| formula | symmetry | case | method | VBM depth below vacuum [eV] |
|---|---|---|---|---|
| double perovskite TiLa₂MgO₆ | - | (010) facet, 8.5 Å slab | DFT-PBE | 5.72 |
| CaH2O2 | P-3m1 | sheet, 2 layers | optB86b-vdW | 4.96 |